With WC, we obtain for AgSn4 (space group I4/mmm) (remark: doubtful) a D(E) averaged from about 0.2 eV below to about 0.2 eV above E_F of 0.482 states/eV per atom.